First-principles data

KMnVF₆ (P312), (11-20) face, 10.9 Å film | WC | maximum spin magnetic moment on a single atom 4.600 μ_B
TlNiGaF₆ (P312) | r2SCAN meta-GGA | maximum spin magnetic moment on a single atom 1.756 μ_B
NaBaCoH₆ (F-43m), Y atom occupying a Ba lattice site, 1 in 4 | mTASK | maximum spin magnetic moment on a single atom 0.190 μ_B
Cs₂NaErF₆ (I4/mmm), K atom occupying a Cs lattice site, 1 in 6 | DFT (PBEsol) (remark: not the ground state) | maximum spin magnetic moment on a single atom 2.896 μ_B
FeNb₂S₆ (C2/m), isolated sheet, 2 layers | HSE06 hybrid DFT | maximum spin magnetic moment on a single atom 2.609 μ_B
ZrMoO₄ (I4₁/amd) | TASK | maximum spin magnetic moment on a single atom 1.915 μ_B
VSiO₃ (C2/c), (001) face, 5.0 Å film | HSE06 hybrid DFT (remark: not the ground state) | maximum spin magnetic moment on a single atom 2.051 μ_B
Fe₂PtPdNi₂ (P4/mmm) | HISS (remark: doubtful: the cells may be in different spin or electronic states, so their differences needn't come from the stated change) | maximum spin magnetic moment on a single atom 3.381 μ_B
Cr₂Ti₂NbN₅ (I4mm), neutral vacancy on the N sublattice (next to 1 Cr, 4 Nb and 1 Ti), 50-atom cell | HSE06 hybrid DFT (remark: not the ground state) | maximum spin magnetic moment on a single atom 2.590 μ_B
double perovskite La₂NiPtO₆, (010) face, 8.5 Å film | DFT (PBEsol) | maximum spin magnetic moment on a single atom 0.753 μ_B
TiAl₂Cl₈ (C2/c) | HLE16 | maximum spin magnetic moment on a single atom 1.839 μ_B
thulium, slab cut parallel to the (001) plane, about 8 Å thick, with Y for the outermost Tm | r2SCAN meta-GGA | maximum spin magnetic moment on a single atom 1.191 μ_B
FeInGaO4 (Imma) | HSE12s | maximum spin magnetic moment on a single atom 3.652 μ_B
TiVO4 (P21/m), (010) surface, 11.0 Å film | mBEEF | maximum spin magnetic moment on a single atom 1.773 μ_B
Sr3SiO5 (P4/ncc), Ir substituting for Sr (6-fold site), 1 in 12 | DFT (PBEsol) (remark: doubtful: differences from other cells or methods may come from unequal k-meshes, smearings or other settings) | maximum spin magnetic moment on a single atom 0.571 μ_B
Rb3CrF6 (Fm-3m) | DFT (PBEsol) | maximum spin magnetic moment on a single atom 2.495 μ_B
CaZn₃F₈ (Cm), neutral vacancy on the Zn sublattice (site 1 of 3), 36-atom cell | r²SCAN-L | maximum spin magnetic moment on a single atom 0.126 μ_B
In₇AlAs₈ (R3m), neutral vacancy on the As sublattice (site 7 of 8), 48-atom cell | r²SCAN+D3(BJ)-ATM | maximum spin magnetic moment on a single atom 0.098 μ_B
CsCaMnCl6 (C2), (100) surface, 3.5 Å film | HSE12 | maximum spin magnetic moment on a single atom 3.782 μ_B
perovskite YTiO3 (Pnma), Pt substituting for Ti, 1 in 8 | r2SCAN meta-GGA | maximum spin magnetic moment on a single atom 0.671 μ_B
X1-LSO, W atom occupying a Lu lattice site (site 2 of 2), 1 in 8 | DFT (PBEsol) (remark: doubtful: two programs disagree under PBEsol) | maximum spin magnetic moment on a single atom 1.564 μ_B
SrIrZnO₅ (C2/c), neutral Sr antisite on the Zn site, 32-atom cell | r2SCAN meta-GGA | maximum spin magnetic moment on a single atom 1.246 μ_B
orthorhombic yttrium nickelate perovskite, (100) face, 11.0 Å film | HSE06 hybrid DFT | maximum spin magnetic moment on a single atom 1.038 μ_B
TiGa₁₃Al₂As₁₆ (R3) | r2SCAN meta-GGA (remark: doubtful: the run may have ended in a false, metastable or unconverged electronic or spin state) | maximum spin magnetic moment on a single atom 0.720 μ_B
PbMn₂Br₆ (C2/m), isolated sheet, 1 layer | TASK | maximum spin magnetic moment on a single atom 4.630 μ_B
LiFeCl₄ (I-4), (100) face, 8.4 Å film | HSE06 hybrid DFT | maximum spin magnetic moment on a single atom 3.862 μ_B
potassium manganese chloride (P2₁/m) | DFT-LDA (remark: not the ground state) | maximum spin magnetic moment on a single atom 4.768 μ_B [measured: KMnCl3 (α, Pnma): ordered moment 4.6 μB (for Mn)]
iridium tetrafluoride (Fdd2), (100) face, 11.7 Å film | HSE06 hybrid DFT | maximum spin magnetic moment on a single atom 1.544 μ_B
CsVSSe₂ (P-1), (010) face, 13.1 Å film | r2SCAN meta-GGA | maximum spin magnetic moment on a single atom 1.442 μ_B
AgCoF4 (P2/m) | r2SCAN meta-GGA | maximum spin magnetic moment on a single atom 3.124 μ_B
RbCrSe2 (R-3m), (11-20) surface, 7.6 Å film | mBEEF | maximum spin magnetic moment on a single atom 3.326 μ_B
FePt₅Zn₄ (P4/mmm), (110) face, 6.0 Å film | HSE06 hybrid DFT | maximum spin magnetic moment on a single atom 3.561 μ_B